Computed values

PBEsol on rescaled r2SCAN geometries predicts that the S_i defect in zirconium disilicide (Cmcm, no. 63) (S on the Si site with the host atom pushed off it, p(H2S) = p(H2) = 1 bar, assuming no compound formation) (remark: not checked against measurements) has a log10 of the sulfur solubility (atoms per host atom) at 100 °C of -45.9, a log10 of the sulfur solubility (atoms per host atom) at 400 °C of -26.4 and a log10 of the sulfur solubility (atoms per host atom) at 800 °C of -17.2.